Simulation summary

Formula & Symmetry & System & Theory & Remark & Result & lab value \\
\hline
ZnSiN₂ (zinc silicon nitride) & I4̄2d & at 3 GPa & DFT (PBEsol) & without LO-TO splitting & top zone-centre optical mode 899 1/cm & - \\
HfCs₂Cl₄Br₂ & C2/m & +2% biaxial strain in the (100) plane & AM05 & - & calculated electronic band gap 3.67 eV & - \\
CoAgCuBr₄ & I4̄ & +1.5% uniaxial strain along [110] & HSE06 hybrid DFT & - & cell length c 10.95 Å; crystal density 4.403 g/cm³; avg. NN distance r_NN 2.480 Å; minimum distance from Ag to its nearest neighbors 2.728 Å; d_max from Ag to its first coordination shell 2.728 Å & - \\
Ag₂SrGeSi & I4mm & - & r2SCAN meta-GGA & - & V/N 20.8 Å³ per atom & - \\
BiHgBaRb & F4̄3m & - & rSCAN & - & calculated electronic band gap 0.87 eV & - \\
HfCuSi2 & P4/nmm & - & HSE06 hybrid DFT & - & calculated electronic band gap 0.00 eV & - \\
HgCdZn2Se4 & Pmm2 & - & DFT (PBEsol) & doubtful: the gap is so narrow that the bands may be inverted & effective mass of electrons 0.03 mₑ & - \\
post-perovskite magnesium metagermanate & - & - & r2SCAN meta-GGA & - & ΔH_f -2.26 eV per atom & MgGeO3 (phase not stated): formation enthalpy -2.5046 eV/atom (298 K) \\